Computed values

We ran r2SCAN+rVV10 on Cr2Y2S5 (P2/c) and found that its maximum atomic magnetic moment μ_max is 3.36 μB, its Js is 0.00 T, its unsigned degree of spin polarisation at EF is 0.00 % and its energy by which FM order is favored over the best competing order is -32 meV per magnetic atom.

We ran r2SCAN on Ga5BaSi3 (P-1) and found that its net magnetization is 0.00 Bohr magnetons per atom.

We ran r2SCAN+rVV10 on V2SiSe5 (C2/m) (remark: the magnetic order is undecided) and found that its maximum atomic magnetic moment μ_max is 1.57 μB, its Js is 0.00 T, its unsigned degree of spin polarisation at EF is 0.00 % and its energy by which FM order is favored over the best competing order is -1 meV per magnetic atom.

We ran r2SCAN on AlCo3Zr2 (R-3m) and found that its ρ_calc is 7.22 g/cm³, its energy relative to competing phases is 120 meV/atom, its cohesive energy (E_coh) is 5.19 eV atom⁻¹ and its DOS(EF) is 0.87 per eV per atom.

We ran r2SCAN+U on CrO5P (Pnma) and found that its ρ_calc is 3.23 g/cm³ and its energy relative to competing phases is 32 meV/atom.

We ran r2SCAN+U on CuNdO3 (R-3c) (remark: 4f levels left out) and found that its theoretical band gap is 0.80 eV.

When the Pd8NiSr3 (10-11) surface (P-6m2) is calculated with PBEsol, the surface energy per unit area is 1.34 J m-2.

We ran r2SCAN+rVV10 on PtY2P2S (Pm) and found that its ρ_calc is 6.61 g/cm³, its energy relative to competing phases is 165 meV/atom, its cohesive energy (E_coh) is 5.73 eV atom⁻¹ and its DOS(EF) is 0.24 per eV per atom.

We ran r2SCAN on HfAg2O3 (Cm) and found that its theoretical lowest direct bandgap is 1.64 eV.

We ran r2SCAN+rVV10 on Hf2TeO6 (P21/c) and found that its theoretical lowest direct bandgap is 3.76 eV.

When GaInMgSe4 (I-4) is calculated with G₀W₀@r2SCAN, the theoretical Eg,dir − Eg (G0W0, no excitonic effects) is 0.00 eV.

When Cr4Al (R-3m) is calculated with r2SCAN, the K0 is 114 GPa.

When Al2SeF4 (Fmmm) is calculated with r2SCAN+rVV10, the volume per atom is 15.7 A^3/atom.

When CuRhRaH6 (P63/m) is calculated with r2SCAN, the theoretical lowest direct bandgap is 1.62 eV.

When NbMg (Pm-3m) is calculated with r2SCAN, the E_form is 0.55 eV atom⁻¹.

When V4MnFe2 (I4/mmm) is calculated with r2SCAN, the K0 is 114 GPa.